BEEF-vdW predicts that BeZnTe2 in Cm has a volume of 26.5 Å³/atom. rev-vdW-DF2 predicts that TiMnSe4 in C2/m has a volume of 20.8 Å³/atom. BEEF-vdW predicts that a neutral Pd vacancy defect (VPd) (11-fold site) in Pd8As2P in P-1 (supercell of 33 atoms) has a density of states within about 0.4 eV of the Fermi level of 0.371 states/eV per atom. hybrid DFT (HSE06) predicts that O-site P (PO) in KScO2 in P63/mmc (1 out of 16) has a calculated widest gap near the Fermi level of 2.513 eV, a calculated gap between filled and empty levels of 0.000 eV, a net spin moment of the cell of 1 μB and a largest spin moment on one atom of 0.461 μB. DFT (r2SCAN) gives a neutral Li interstitial in Ga4NAs3 in Amm2 (32-atom cell) a largest shift of a host atom of 1.329 Å. MACE-MPA-0 (machine-learned potential) predicts that Y5Ga3Ge in Cm has a volume of 24.7 Å³/atom. hybrid DFT (HSE06) predicts that Ga-site Pb (PbGa) in Ga2Si2O7 in P21/c (1 out of 8) has a substitution energy of 3.95 eV. mBEEF gives a neutral Sr vacancy defect (VSr) (site 3 of 3) in Sr7Au3 in P63mc (40-atom host supercell, Sr-rich regime) (remark: doubtful: it includes the strain energy of another functional's geometry) a formation energy of 1.01 eV. DFT (r2SCAN) gives Ge substituting for Si (site 1 of 2) in NbTi2Si2C5 in P3m1 (1 in 8) a substitution energy of 1.18 eV. optB88-vdW gives the (010) facet of Hf2ZrCN2 in Immm (11.4 Å thick) a work function of 2.89 eV. DFT-PBEsol gives Y-site La (LaY) in perovskite yttrium scandate (1 out of 8) a substitution energy of 0.34 eV. r2SCAN+rVV10 predicts that Ni5Ga2Sb in I4/mmm (remark: doubtful: the average over energy may be far from the value at the Fermi level itself, and can even change the other way) has a density of states within about 0.2 eV of the Fermi level of 0.516 states/eV per atom. r2SCAN+SOC gives Te-site P (PTe) (site 1 of 2) in Sc4AsTe3 in I4/mmm (1 out of 12) (remark: doubtful: it includes the strain energy of another functional's geometry) a substitution energy of -0.69 eV. BEEF-vdW predicts that Mg-site Ca (CaMg) in MgRhPdZn in F-43m (1 out of 8) has a density of states within about 0.4 eV of the Fermi level of 0.314 states/eV per atom. hybrid DFT (HSE06) predicts that a neutral S vacancy defect (VS) (next to 4 Mg) in ordered Mg0.5Cd0.5S in R3m (32-atom simulation cell, with respect to the elemental phases) (remark: doubtful: it includes the strain energy of another functional's geometry) has a formation energy of 4.63 eV. DFT (r2SCAN) gives the (010) facet of Sr2GdO4 in Pbam (10.0 Å thick) a magnetic moment of 0.86 μB/atom. DFT (r2SCAN) predicts that Co-site Mn (MnCo) in LaIrCoSi2 in I-4m2 (1 out of 5) has a density of states within about 0.4 eV of the Fermi level of 0.486 states/eV per atom. DFT-PBEsol predicts that Ge-site Bi (BiGe) in Ta3GeN in Cmcm (1 out of 6) has a substitution energy of 2.92 eV. r2SCAN+SOC gives the (11-20) facet of LaY4Al2 in R-3m (8.0 Å thick) a work function of 3.41 eV. hybrid DFT (HSE06) predicts that Hf2CS in R3m has a formation energy of -1.46 eV/atom. DFT (r2SCAN) predicts that the (110) facet of VAgAl2 in P4/mmm (3.9 Å thick) has a work function of 4.19 eV. r2SCAN+rVV10 predicts that As-site Ge (GeAs) in SrAuAs in P63/mmc (1 out of 8) (remark: doubtful) has a substitution energy of 0.91 eV. LAK gives K3PdH5 in P4/mbm a calculated widest gap near the Fermi level of 3.467 eV and a calculated gap between filled and empty levels of 3.467 eV. hybrid DFT (HSE06) predicts that a neutral La vacancy defect (VLa) (3-fold site) in ordered La4Ge2.5Sn0.5 in I-4 (28-atom simulation cell, with respect to the elemental phases) (remark: doubtful: it includes the strain energy of another functional's geometry) has a formation energy of 4.03 eV.